According to r2SCAN+rVV10, one Ni atom on substrate-free monolayer 1H-MoTe₂ with one vacant Mo site (remark: this method missed its lab check) has an E_sheet + E_free atom − E_sheet+atom at the most stable site of 6.47 eV, an E_TS (through-sheet penetration, free atom = 0) of -6.25 eV, a most favorable site energy measured from bulk nickel of -1.62 eV and an E_f of the penetration transition state (μ_Ni = bulk Ni) of -1.41 eV. According to transition-state theory on rev-vdW-DF2//r2SCAN+rVV10, the reaction Ru(tmm)(CO)3 → Ru(tmm)(CO)2* + CO* (Ru(tmm)(CO)3 = tricarbonyl(trimethylenemethane)ruthenium) at a full inhibitor layer of (dimethylamino)trimethylsilane (bound by SiMe3(NMe2) → SiC5H14N* + ½ H2; 2.0 per nm²) on clean (110) facet of W (1.48 nm² supercell, gas pressure 10 Pa) (remark: not checked against measurements; from a constrained structure, not a true saddle; the inhibitors move aside, over an unknown barrier; the rate leaves out the wait in a deeper state, so may be far too fast; the top may be a constrained point on the way into the layer; with estimated vibrations) has a log10 of net reaction events per site per second at 150 °C, disregarding competing reactions of -18.8, a log10 of net reaction events per site per second at 250 °C, disregarding competing reactions of -15.5 and a log10 of net reaction events per site per second at 350 °C, disregarding competing reactions of -13.3. At the transition-state theory on optB88-vdW//r2SCAN+rVV10 level, the reaction pyridine → C5H4N* + H* (by C-H scission) on clean (111) facet of Cu (0.88 nm² supercell, gas pressure 10 Pa) (remark: r2SCAN+rVV10 missed its lab check on sticking probabilities) shows an Arrhenius activation energy for reaction from the adsorbed state (250 °C) of 1.10 eV, a base-10 logarithm of the unimolecular rate constant from the adsorbed state in s⁻¹ at 250 °C of 2.0, a log k_b (base 10, backward reaction, s⁻¹) at 250 °C of 6.1 and a log10 of the probability of reaction per gas-surface collision at 250 °C of -7.4. At the transition-state theory on r2SCAN+rVV10 level, a single Mo adatom on Ru(0001) with a quarter monolayer of N (remark: not checked against measurements; the slab's magnetism may be an artefact; the added element's arrangement is assumed; the prefactor is assumed, and may be tenfold off) shows a rate constant k_hop(25 °C) per path, easiest direction of 210 s⁻¹, a rate constant k_hop(100 °C) per path, easiest direction of 33000 s⁻¹, a rate constant k_hop(250 °C) per path, easiest direction of 1.2e+07 s⁻¹ and a rate constant k_hop(400 °C) per path, easiest direction of 3.2e+08 s⁻¹. At the ωB97M-V/SMD//B3LYP-D4 level, acid hydrolysis of the Ga–P bond in the GaP cluster model Ga(OH)₂(H₂O)-PH₂ by aqueous H₃O⁺ (microsolvated by 4 additional H2O, c(etchant) = 1 mol/L, bond hydrolysis) (remark: this method missed its lab check; in ωB97M-V/SMD it lies below a neighboring minimum, so is no barrier from that side; includes the metal's uptake of water; the metal may hold too few waters) shows a ΔG(isolated reactants → transition state 2) for cleavage of the Ga–P bond at 25 °C of -10.4 kJ/mol. According to transition-state theory on optB88-vdW//r2SCAN+rVV10, the reaction W(CO)6 → W(CO)5* + CO at a full inhibitor layer of aniline (bound by aniline + OH* → C6H6N* + H2O; 4.5 per nm²) on amorphous Al2O3 with 7.2 OH per nm² (1.11 nm² cell, gas at 10 Pa) (remark: not checked against measurements; from a constrained structure, not a true saddle; one patch of a glass that a learned potential made; the final products' energy is unknown; the slab has a lower form; with estimated vibrations) has a log10 of net reaction events per site per second at 150 °C, disregarding competing reactions of -82.7, a log10 of net reaction events per site per second at 250 °C, disregarding competing reactions of -67.0 and a log10 of net reaction events per site per second at 350 °C, disregarding competing reactions of -56.4. At the LAK + Boltzmann transport with a constant mean free path level, InCd₃ [Pm3̄m, #221] (crystal structure from r2SCAN) (remark: not checked against measurements; the lattice has imaginary phonons at 295 K in one or more functionals) shows a transverse orbital magnetoresistance Δρ/ρ at Bλ = 100 T nm (averaged over three axes) of 2.6 %, a transverse orbital magnetoresistance Δρ/ρ at Bλ = 1000 T nm (averaged over three axes) of 52 %, a longitudinal orbital MR ratio [ρ(B) − ρ(0)]/ρ(0) at Bℓ = 100 T nm, three-axis mean of 2.2 % and a longitudinal orbital MR ratio [ρ(B) − ρ(0)]/ρ(0) at Bℓ = 1000 T nm, three-axis mean of 37 %. According to r2SCAN+rVV10, the reaction RuCpEt(CO)2 → Ru(C5H5)Et(CO)* + CO (RuCpEt(CO)2 = dicarbonyl(cyclopentadienyl)(ethyl)ruthenium) on Cu2O(100) with 5.6 bridging OH per nm² (a model of copper's native oxide) (1.43 nm² cell) (remark: this method missed its lab check on barriers; a lower path may exist) has an activation barrier from the adsorbed state of 1.80 eV and a saddle-point energy relative to the isolated reactants of 0.96 eV. According to PBEsol on rescaled r2SCAN geometries, a free-standing 1.81 nm thick (110) film of MoSi2 [I4/mmm] (8 atomic layers, with 5.6 O atoms/nm² adsorbed in an ordered layer on the top face) (remark: not checked against measurements) has a surface binding energy per adsorbed O atom with respect to ½ O₂ (negative if favourable, not ZPE-corrected) of -3.25 eV. According to PBEsol ΔSCF on r2SCAN+rVV10 geometries, a Cl atom (bonded to Si of the surface; Cl-surface Si 2.08 Å) of reacted Cl2 (split into 2 × Cl (on Si)) on Si(100)-(2×1), with one Cl on each dimer atom (coverage 0.85 per nm²) (remark: not checked against measurements; other products may be lower) has a Cl 2p3/2 BE shift (reference: Cl attached to Cl in Cl₂ vapor) of -3.55 eV. At the r2SCAN+rVV10 level, wz-AlN with a cation-site La concentration of 16.7% ((0001) epitaxial film, +2% biaxial strain, alloy modeled by one Al₄₀La₈N₄₈ SQS) (remark: this method missed its lab check) shows a high-frequency dielectric constant perpendicular to the c axis of 5.16 and a high-frequency dielectric constant parallel to the c axis of 5.23. At the HSE06 level, a Bi-for-As substitution in zincblende aluminium arsenide [F4̄3m, #216] (remark: not converged with the cell's size; spin-orbit coupling matters here, and is left out; a charge may not be stable) shows a (0/+) level relative to the valence band maximum of 0.09 eV and a donor ionization energy (0/+) of 2.00 eV.